Computed values

| Compound | Case | Functional | Remark | Electronic reaction energy [eV] | Reaction free energy with each gas at 1 bar (200 °C) [eV] | Reaction free energy with each gas at 1 bar (300 °C) [eV] | Reaction free energy with each gas at 1 bar (400 °C) [eV] |
|---|---|---|---|---|---|---|---|
| reaction Ru(acac)3(g) + 69/4 O2(g) → Ru(s) + 15 CO2(g) + 21/2 H2O(g) | acac: acetylacetonate | r²SCAN+rVV10//rev-vdW-DF2 | this method missed its lab check, putting depositions too far uphill | -69.75 | -74.09 | -75.04 | -75.99 |
| reaction TiI4(g) + Si3H8(g) → TiSi2(s) + SiI4(g) + 4 H2(g) | - | r²SCAN+rVV10//rev-vdW-DF2 | this method missed its lab check, putting depositions too far uphill | -0.21 | -1.59 | -1.85 | -2.10 |
| the reaction WCl6(g) + 3 H2O(g) → W(s) + 3/2 O2(g) + 6 HCl(g) | - | RPBE//rev-vdW-DF2 | this method missed its lab check, putting depositions too far uphill | 7.83 | 4.95 | 4.47 | 3.99 |
| the reaction 1/2 [Cu(iPr-amd)]2(g) + 7/6 AlCl3(g) → Cu(s) + 7/6 AlCl(g) + CH3CH(CH3)NCHCH3(g) + 2/3 CH2CCH2(g) + HCN(g) + 7/3 HCl(g) | iPr-amd: N,N'-diisopropylacetamidinate | rev-vdW-DF2 | this method missed its lab check, putting depositions too far uphill | 7.45 | 3.51 | 2.79 | 2.08 |
| the reaction 3 TiSi(s) + SiH3CH3(g) → 2 TiSi2(s) + TiC(s) + 3 H2(g) | - | RPBE//rev-vdW-DF2 | not checked against measurements | 0.69 | -0.61 | -0.81 | -1.02 |
| reaction Ni(EtCp)2(g) + 2 SiH4(g) → NiSi2(s) + 2 cyclo[C(CHCH3)CHCHCHCH](g) + 5 H2(g) | - | optB88-vdW//rev-vdW-DF2 | this method missed its lab check, putting depositions too far uphill | 0.26 | -2.47 | -2.95 | -3.45 |
| the reaction 2 Ni(CH2CHCH2)Cp(g) + 7 [Al(CH3)2Cl]2(g) + 17/2 H2(g) → Ni2Al3(s) + 2 Al(CH2CHCH2)(CH3)2(g) + 2 AlCp(g) + 7 Al(CH3)Cl2(g) + 17 CH4(g) | - | rev-vdW-DF2 | this method missed its lab check, putting depositions too far uphill | -3.86 | -9.67 | -11.05 | -12.36 |
| reaction MoO2I2(g) + 2 NH3(g) → Mo(s) + H2(g) + I2(g) + N2(g) + 2 H2O(g) | - | rev-vdW-DF2 | this method missed its lab check, putting depositions too far uphill | 2.28 | 0.86 | 0.62 | 0.38 |
| reaction Ni(iPr-dad)2(g) + 12 NH3(g) → Ni(s) + 16 HCN(g) + 26 H2(g) | iPr-dad: 1,4-diisopropyl-1,4-diazabutadiene | rev-vdW-DF2 | this method missed its lab check, putting depositions too far uphill | 35.62 | 10.28 | 6.31 | 2.27 |
| reaction Ir(hfac)(CO)2(g) + 9/7 (CH3)3CNH2(g) → Ir(s) + 24/7 C2H2(g) + 9/7 HCN(g) + 4 CO(g) + 1/2 H2(g) + 6 HF(g) | hfac: hexafluoroacetylacetonate | RPBE//rev-vdW-DF2 | this method missed its lab check, putting depositions too far uphill | 10.68 | 0.00 | -1.98 | -3.97 |
| reaction ZrCp2Cl2(g) + Si3H8(g) → ZrSi2(s) + 2 CpH(g) + SiCl2(g) + 3 H2(g) | - | r²SCAN+rVV10//rev-vdW-DF2 | this method missed its lab check, putting depositions too far uphill | 3.38 | 0.89 | 0.40 | -0.08 |
| reaction Pt(MeCp)(CH3)3(g) + 9 N2H4(g) → Pt(s) + 9 HCN(g) + 8 H2(g) + 9 NH3(g) | - | rev-vdW-DF2 | this method missed its lab check, putting depositions too far uphill | 2.04 | -11.29 | -13.52 | -15.78 |
| reaction Rh(hfac)(CO)2(g) + 5/2 H2(g) + 5 O2(g) → Rh(s) + 7 CO2(g) + 6 HF(g) | hfac: hexafluoroacetylacetonate | optB88-vdW//rev-vdW-DF2 | this method missed its lab check, putting depositions too far uphill | -24.32 | -27.06 | -27.69 | -28.33 |
| reaction 12 HfCpCl3(g) + SiCl4(g) → Hf2Si(s) + 10 HfCl4(g) + 30 C2H2(g) | - | optB88-vdW//rev-vdW-DF2 | this method missed its lab check, putting depositions too far uphill | 73.46 | 48.95 | 44.47 | 39.96 |
| reaction Co(acac)2(g) + 2 SiH4(g) → CoSi2(s) + 6/5 CH2CCCCH2(g) + 4 CO(g) + 43/5 H2(g) | acac: acetylacetonate | RPBE//rev-vdW-DF2 | this method missed its lab check, putting depositions too far uphill | 7.86 | -0.73 | -2.21 | -3.70 |
| reaction Ru(C6H6)(chd)(g) + Al(CH3)3(g) → RuAl(s) + 37/18 C6H6(g) + 8/3 CH4(g) | chd: 1,3-cyclohexadiene | RPBE//rev-vdW-DF2 | this method missed its lab check, putting depositions too far uphill | -4.32 | -5.76 | -6.05 | -6.34 |